Calculated properties

HSE06 on r2SCAN geometries predicts that an O atom (of a hydroxyl; neighbours In at 2.18 Å (which has 6 O), In at 2.19 Å (6 O); H at 0.967 Å; 0.97 Å from the defect) at an O vacancy holding two H (charge +2; as one H on metal and a hydroxyl; the missing O was bonded to 2 In and 2 Zn; nearest metals Zn at 1.9 Å, In at 2.4 Å, Zn at 2.7 Å, In at 2.7 Å and Zn at 3.1 Å) in amorphous In-Zn oxide (In:Zn = 1:2) (remark: such values missed their lab check; a learned potential made the glass) has a ¹⁷O quadrupolar coupling constant C_Q of -6.48 MHz and a quadrupole asymmetry parameter η of 0.70.
LAK on r2SCAN geometries gives an O atom (bonded to 1 Ga and 2 Zn; to 1 Ga and 3 Zn without the defect; 2.87 Å from the defect) at an O vacancy holding two H (charge 0; as two H on metals; the missing O was bonded to 1 In, 1 Ga and 2 Zn; nearest metals In at 2.1 Å, Zn at 2.1 Å, Zn at 2.1 Å, Ga at 2.5 Å and Zn at 3.4 Å) in a-InGaZnO (In:Ga:Zn = 1:1:2) (remark: such values missed their lab check; a learned potential made the glass) a ¹⁷O quadrupolar coupling constant C_Q of 5.44 MHz.
LAK on r2SCAN geometries predicts that an O atom (bonded to 3 Ga; 2.94 Å from the defect) at an O vacancy (charge +2; the missing O was bonded to 3 Ga; nearest metals Ga at 2.1 Å, Ga at 2.6 Å, Ga at 2.7 Å, Ga at 2.9 Å and Ga at 3.8 Å) in a-GaZnO (Ga:Zn = 5:1) (remark: such values missed their lab check; a learned potential made the glass; includes a lasting rearrangement of the glass) has a ¹⁷O quadrupolar coupling constant C_Q of 6.36 MHz.
HSE06 on r2SCAN geometries gives an O atom (bonded to 3 Ga; 3.46 Å from the defect) at an O vacancy (charge 0; the missing O was bonded to 2 Ga and 1 Zn; nearest metals Zn at 1.3 Å, Ga at 1.6 Å, Ga at 2.8 Å, Ga at 3.2 Å and Ga at 3.5 Å) in a-GaZnO (Ga:Zn = 2:1) (remark: such values missed their lab check; a learned potential made the glass; includes a lasting rearrangement of the glass) a ¹⁷O quadrupolar coupling constant C_Q of 6.25 MHz.